We ran HSE06 on substitutional lithium in carbon [Fd-3m] (charge -2, spin 1/2, about C3v symmetry, nucleus: C with 4 C at 1.53 to 1.55 Å, 5.19 Å from the atom with the most spin, mean of 3 alike) and found that its A_iso(¹³C) is 6.97 MHz, its anisotropic ¹³C HFC A_aniso (A∥ = A_iso + 2A_aniso) is 1.06 MHz, its ∫(ρ↑ − ρ↓) dV over the atom's Voronoi cell is 0.007 electrons, its atomic s spin population ρs (PAW sphere) is 0.001 electrons and its integrated p spin density inside the atomic PAW sphere is 0.004 electrons.
When a pair made of substitutional phosphorus on the silicon site and a carbon vacancy in 3C-silicon carbide [F-43m] (3C polytype, charge 0, spin 1/2, about Cs symmetry, nucleus: C with 4 Si at 1.87 to 1.88 Å, 1.87 Å from the atom with the most spin) is calculated with r2SCAN on HSE06 geometries (remark: in a test radical the isotropic part was over 25% off the all-electron value), the A_iso(¹³C) is 43.6 MHz and the anisotropic ¹³C HFC A_aniso (A∥ = A_iso + 2A_aniso) is 3.13 MHz.
When a pair made of substitutional carbon on the oxygen site and substitutional chlorine on the oxygen site in monoclinic zirconia (charge -2, spin 1/2, on the O site with 4 Zr at a mean 2.21 Å and the O site with 3 Zr at a mean 2.09 Å, about C1 symmetry, nucleus: C with 4 Zr at 2.13 to 2.21 Å, part of the defect, 4.83 Å from the atom with the most spin) is calculated with HSE06, the A_iso(¹³C) is -0.22 MHz, the anisotropic ¹³C HFC A_aniso (A∥ = A_iso + 2A_aniso) is -0.08 MHz and the ∫(ρ↑ − ρ↓) dV over the atom's Voronoi cell is 0.000 electrons.
We ran HSE06 on a pair made of substitutional carbon on the oxygen site and substitutional sulfur on the oxygen site in monoclinic hafnium oxide [P2_1/c] (charge +1, spin 1/2, on the O site with 3 Hf at a mean 2.08 Å and the O site with 3 Hf at a mean 2.08 Å, about C1 symmetry, nucleus: C with 1 S at 1.72 Å and 3 Hf at 2.20 to 2.37 Å, part of the defect and with the most spin) and found that its A_iso(¹³C) is 54.9 MHz, its anisotropic ¹³C HFC A_aniso (A∥ = A_iso + 2A_aniso) is 57.4 MHz, its ∫(ρ↑ − ρ↓) dV over the atom's Voronoi cell is 0.630 electrons, its atomic s spin population ρs (PAW sphere) is 0.019 electrons and its integrated p spin density inside the atomic PAW sphere is 0.318 electrons.
When a pair made of substitutional carbon on the oxygen site and substitutional germanium on the aluminum site in corundum (alumina) (charge +1, spin 1, about C1 symmetry, nucleus: C with 1 Ge at 1.86 Å and 3 Al at 1.98 to 2.19 Å, part of the defect and with the most spin) is calculated with PBEsol on HSE06 geometries, the A_iso(¹³C) is 34.4 MHz, the anisotropic ¹³C HFC A_aniso (A∥ = A_iso + 2A_aniso) is -32.4 MHz and the ∫(ρ↑ − ρ↓) dV over the atom's Voronoi cell is 1.345 electrons.